{"compound": "NaZrTcH6", "space_group": "F-43m", "method": "at 0 K, r²SCAN", "maximum clamped Pockels coefficient r^S [pm/V]": 15.73, "maximum clamped electro-optic figure of merit n³r [pm/V]": 376.0, "n³r^S/ε in the optimum orientation (ε ∥ applied field) [pm/V]": 15.85}
{"compound": "triclinic MoVKO₆", "space_group": "P1̄", "method": "at 0 K, the Pockels tensor", "maximum clamped Pockels coefficient r^S [pm/V]": 0.00, "maximum clamped n³r/ε (ε along the applied field) [pm/V]": 0.00, "clamped n³r along the optimal direction [pm/V]": 0.0}
{"compound": "orthorhombic Bi₂GeO₅", "space_group": "Cmc2₁", "method": "at 0 K, r²SCAN", "maximum clamped Pockels coefficient r^S [pm/V]": 9.96, "clamped n³r along the optimal direction [pm/V]": 109.4, "maximum clamped n³r/ε (ε along the applied field) [pm/V]": 2.90}
{"compound": "orthorhombic Al₃ScN₄", "space_group": "Pmn2₁", "method": "at 0 K, r²SCAN", "maximum clamped Pockels coefficient r^S [pm/V]": 0.83, "clamped n³r along the optimal direction [pm/V]": 8.6, "maximum clamped n³r/ε (ε along the applied field) [pm/V]": 0.78}
{"compound": "Ba(N3)2", "space_group": "I422", "method": "at 0 K, r²SCAN", "maximum clamped Pockels coefficient r^S [pm/V]": 0.00, "clamped n³r along the optimal direction [pm/V]": 0.0, "maximum clamped n³r/ε (ε along the applied field) [pm/V]": 0.00}
{"compound": "rhombohedral K₃AsSeS₃", "space_group": "R3c", "method": "at 0 K, r²SCAN", "maximum clamped Pockels coefficient r^S [pm/V]": 6.61, "maximum clamped electro-optic figure of merit n³r [pm/V]": 48.8, "maximum clamped n³r/ε (ε along the applied field) [pm/V]": 6.25}
{"compound": "defect chalcopyrite In₂CdTe₄", "space_group": "I4̄", "method": "at 0 K, r²SCAN+rVV10", "maximum clamped Pockels coefficient r^S [pm/V]": 6.91, "maximum clamped electro-optic figure of merit n³r [pm/V]": 171.6, "n³r^S/ε in the optimum orientation (ε ∥ applied field) [pm/V]": 15.00}
{"compound": "strontianite (SrCO₃)", "method": "at 0 K, the Pockels tensor", "maximum clamped Pockels coefficient r^S [pm/V]": 0.00, "maximum clamped n³r/ε (ε along the applied field) [pm/V]": 0.00, "clamped n³r along the optimal direction [pm/V]": 0.0}
{"compound": "Tl3(CO3)F", "space_group": "P63/m", "method": "at 0 K, the Pockels tensor", "maximum clamped Pockels coefficient r^S [pm/V]": 0.00, "n³r^S/ε in the optimum orientation (ε ∥ applied field) [pm/V]": 0.00, "maximum clamped electro-optic figure of merit n³r [pm/V]": 0.00}
{"compound": "orthorhombic Ca₃LaB₃O₉", "space_group": "Ama2", "method": "at 0 K, r²SCAN", "maximum clamped Pockels coefficient r^S [pm/V]": 3.35, "clamped n³r along the optimal direction [pm/V]": 17.0, "maximum clamped n³r/ε (ε along the applied field) [pm/V]": 1.26}
{"compound": "hexagonal BaLiP", "space_group": "P6̄m2", "method": "at 0 K, r²SCAN", "maximum clamped Pockels coefficient r^S [pm/V]": 7.01, "maximum clamped electro-optic figure of merit n³r [pm/V]": 127.8, "n³r^S/ε in the optimum orientation (ε ∥ applied field) [pm/V]": 9.15}
{"compound": "TlSbP2Se6", "space_group": "P21", "method": "at 0 K, r²SCAN+rVV10", "maximum clamped Pockels coefficient r^S [pm/V]": 10.42, "clamped n³r along the optimal direction [pm/V]": 243.2, "maximum clamped n³r/ε (ε along the applied field) [pm/V]": 16.91}